{"formula": "amorphous multicomponent oxide with In, Ga and Zn cations in a mole ratio of 1:3:6", "case": "Zn atom (neighbours O at 1.96, 2.00 and 2.12 Å; H at 1.57 Å; nearest metal Zn at 2.73 Å; 1.57 Å from the defect) at an O vacancy holding two H (charge 0; as two H on metals; the missing O was bonded to 1 Ga and 3 Zn; nearest metals Zn at 2.0 Å, Zn at 2.1 Å, Ga at 2.6 Å, Zn at 2.8 Å and Zn at 3.3 Å)", "xc": "HSE06 on r2SCAN geometries", "remark": "such values missed their lab check; a learned potential made the glass", "⁶⁷Zn quadrupolar coupling constant C_Q [MHz]": -33.6, "quadrupole asymmetry parameter η": 0.58}
{"formula": "low-density amorphous InGaZnO4 (5.24 g/cm³)", "case": "Zn atom (bonded to 4 O; 2.62 Å from the defect) at an O vacancy holding one H (charge +1; as H on metal; the missing O was bonded to 2 Ga and 1 Zn; nearest metals Ga at 1.8 Å, Ga at 1.9 Å, Zn at 2.6 Å, Zn at 3.0 Å and Zn at 3.2 Å)", "xc": "LAK on r2SCAN geometries", "remark": "such values missed their lab check; a learned potential made the glass", "⁶⁷Zn quadrupolar coupling constant C_Q [MHz]": -38.0}